W2O2BrCl3 (Cm) | r2SCAN+rVV10 | calculated density 6.23 g cm⁻³ | ΔE vs. competing phases 2 meV/atom | cohesive energy per atom 4.93 eV/atom | DOS(E_F) 0.26 per eV per atom